DFT results

Within MACE-MPA-0 (machine-learned potential), a neutral H interstitial in Pt [Fm-3m] (27-atom cell, from the pure elements) is found to have a formation enthalpy of 0.48 eV.
An Al_Ca× center in MgCu2-type CaAl₂ (Al-rich environment, 24 atoms per supercell) was studied in revTPSS (remark: doubtful: it includes the strain energy of another functional's geometry), where its formation enthalpy equals 0.75 eV.
Within DFT-PBEsol, a neutral Si vacancy (next to 4 Si) in GeSi3 [R3m] (28-atom cell, Ge-rich) is found to have a formation enthalpy of 2.86 eV.
Within SevenNet-0 (machine-learned potential), an Oᵢ× center in Ti₅Al₂C₃ MAX phase (40-atom supercell, referenced to the pure elements) is found to have a formation enthalpy of -2.74 eV.